{"formula": "Cu(111)/Sr-terminated SrSnO₃(010) (orthorhombic perovskite type) stack", "xc": "r2SCAN+rVV10", "remark": "this method failed a lab check: a work of adhesion's change between two substrates", "interfacial work of separation [J/m²]": 0.82, "W_ad (capped at 2γ_metal) [J/m²]": 0.82, "wetting angle [degrees]": 124}
{"formula": "I4/mcm CuAl₂(110) on a Pm-3m FeRh(111) substrate", "xc": "r2SCAN+rVV10", "interfacial work of separation [J/m²]": 4.54, "shortest film–substrate distance [Å]": 2.36, "contact potential difference [eV]": -0.12}
{"formula": "P-3m1 HfS₂(0001) on a R-3m Bi₂GeTe₄(0001) substrate", "xc": "r2SCAN+rVV10", "interfacial work of separation [J/m²]": 0.23, "shortest film–substrate distance [Å]": 3.60, "interfacial dipole energy [eV]": 0.13}
{"formula": "Cmcm YSi(111) on a F-43m ZnS(110) substrate", "xc": "r2SCAN+rVV10", "remark": "this method failed a lab check: work of separation", "interfacial work of separation [J/m²]": 1.35}
{"formula": "I4/mmm SrGa₄(101) on a R-3m PtCoO₂(01-12) substrate", "xc": "r2SCAN+rVV10", "interfacial work of separation [J/m²]": 2.12, "shortest film–substrate distance [Å]": 1.95, "contact potential difference [eV]": -0.97}
{"formula": "P-62m Pd₂Ge(10-11) on a R-3m AgScO₂(01-12) substrate", "xc": "r2SCAN+rVV10", "remark": "this method failed a lab check: work of separation", "interfacial work of separation [J/m²]": 1.35}
{"formula": "P6/mmm LaCu2(10-10) on P-4m2 AlInAs2(100) [zincblende (110)]", "xc": "r2SCAN+rVV10", "remark": "this method failed a lab check: work of separation", "interfacial work of separation [J/m²]": 1.95}
{"formula": "F-43m BAs(110) on a P4/nmm LaOF(100) substrate", "xc": "r2SCAN+rVV10", "interfacial work of separation [J/m²]": 0.33, "shortest film–substrate distance [Å]": 3.15, "interfacial dipole energy [eV]": 0.54}
{"formula": "P6/mmm TaB₂(10-11) on a P6₃/mmc Ti₂AlN(0001) substrate", "xc": "r2SCAN+rVV10", "interfacial work of separation [J/m²]": 5.02, "shortest film–substrate distance [Å]": 2.26, "contact potential difference [eV]": -0.38}
{"formula": "Immm CsO(010) on a R-3m Bi₂Te₃(0001) substrate", "xc": "r2SCAN+rVV10", "interfacial work of separation [J/m²]": 0.38, "shortest film–substrate distance [Å]": 3.60, "interfacial dipole energy [eV]": -1.90}
{"formula": "Fd-3m LiZn(111) on P21/c Bi2O3(010)", "xc": "r2SCAN+rVV10", "remark": "this method failed a lab check: work of separation", "interfacial work of separation [J/m²]": 1.66}
{"formula": "P4/mmm TiAl(101) on a P6/mmm CoSn(20-21) substrate", "xc": "r2SCAN+rVV10", "interfacial work of separation [J/m²]": 3.16, "shortest film–substrate distance [Å]": 2.35, "contact potential difference [eV]": -0.36}
{"formula": "Cu(001)/MoC(10−10) (tungsten carbide type) stack", "xc": "r2SCAN+rVV10", "interfacial work of separation [J/m²]": 3.64, "W_ad (capped at 2γ_metal) [J/m²]": 3.64, "wetting angle [degrees]": 37, "interface distance d_int [Å]": 1.61}
{"formula": "Al(111)/TiAl-terminated Ti₃AlN(001) (antiperovskite type) stack", "xc": "r2SCAN+rVV10", "remark": "this method failed its lab check", "interfacial work of separation [J/m²]": 2.53, "W_ad (capped at 2γ_metal) [J/m²]": 2.06, "wetting angle [degrees]": 0}
{"formula": "Fm-3m RbI(110) on an I-43d Bi₄Si₃O₁₂(110) substrate", "xc": "r2SCAN+rVV10", "interfacial work of separation [J/m²]": 0.59, "shortest film–substrate distance [Å]": 2.73, "interfacial dipole energy [eV]": -0.74}
{"formula": "Fm-3m ScS(100) on a Fm-3m ScN(100) substrate", "xc": "r2SCAN+rVV10", "remark": "this method failed a lab check: work of separation", "interfacial work of separation [J/m²]": 0.77}